rhombohedral ordered Hf1.5Zr0.5Mo3Cr (R3m) was studied in r²SCAN, where its formation energy equals -0.08 eV per atom. Within LAK, orthorhombic Na2FeBr4 (Cmmm) is found to have a magnetic moment of 0.57 μB per atom. Within PET-OMat-S (machine-learned potential), cubic Hf3SnC (Pm-3m) is found to have a lowest optical phonon at the zone centre (negative if imaginary) of 105.6 cm⁻¹. Within PET-OMat-S+D3(BJ) (machine-learned potential), cubic NaCaP (F-43m) is found to have a volume of 24.8 Å³ per atom.